Computed values

| formula | space group | case | theory | perpendicular strain ε_⊥ along the (0001) normal [%] |
|---|---|---|---|---|
| ScNbSe4 | P-6m2, #187 | (0001) in-plane biaxial strain of +1.2% | PBE+D3(BJ) | -0.886 |
| Li2TaNbO6 | R3 | -1% biaxial strain in the (0001) plane | PBEsol | 0.354 |